r²SCAN+U predicts that MnNb2O6 in Pbcn has an rms displacement u_rms of O along [100] at T = 298 K of 0.082 Å, an rms displacement of O along the b axis at 298 K of 0.082 Å and a 298 K rms displacement ⟨u_c²⟩^(1/2) of oxygen atoms of 0.078 Å.
DFT (r2SCAN) predicts that PbCdOCl2 in P21/c has an rms displacement u_rms of Pb along [100] at T = 298 K of 0.139 Å, an rms displacement of Pb along the b axis at 298 K of 0.131 Å, a 298 K rms displacement ⟨u_c²⟩^(1/2) of lead atoms of 0.125 Å, an rms displacement u_rms of Cd along [100] at T = 298 K of 0.129 Å, an rms displacement of Cd along the b axis at 298 K of 0.137 Å and a 298 K rms displacement ⟨u_c²⟩^(1/2) of cadmium atoms of 0.122 Å.
r²SCAN+U gives Ba2ZrVO6 in I4/mmm, tetragonal a 298 K rms displacement ⟨u_c²⟩^(1/2) of oxygen atoms of 0.080 Å and a r.m.s. amplitude of thermal vibration of O transverse to the c-axis at T = 298 K of 0.080 Å.
r²SCAN+U predicts that ZnMnF6 in R-3, rhombohedral has a 298 K rms displacement ⟨u_c²⟩^(1/2) of zinc atoms of 0.085 Å, a r.m.s. amplitude of thermal vibration of Zn transverse to the c-axis at T = 298 K of 0.090 Å, a 298 K rms displacement ⟨u_c²⟩^(1/2) of manganese atoms of 0.073 Å, a r.m.s. amplitude of thermal vibration of Mn transverse to the c-axis at T = 298 K of 0.079 Å, a 298 K rms displacement ⟨u_c²⟩^(1/2) of fluorine atoms of 0.110 Å and a r.m.s. amplitude of thermal vibration of F transverse to the c-axis at T = 298 K of 0.109 Å.